* orthorhombic HfNb4Mo (Amm2): SevenNet-0 (machine-learned potential) mean atomic volume 18.3 Å^3/atom
* tetragonal ordered GaAs0.75Sb0.25 (P-4m2): GFN1-xTB (tight binding) mean atomic volume 25.3 Å^3/atom
* rhombohedral HgGeF6 (R-3): PBEsol mean atomic volume 13.8 Å^3/atom
* triclinic NaLiNi2O4 (P-1): WC (remark: doubtful) mean atomic volume 9.1 Å^3/atom